DFT results

La2TaNbO8 (Cm), (1,1) superlattice / DFT-r2SCAN / average distance d_avg from Ta to the 6 nearest atoms: 1.992 angstrom / average distance d_avg from Nb to the 6 nearest atoms: 1.992 angstrom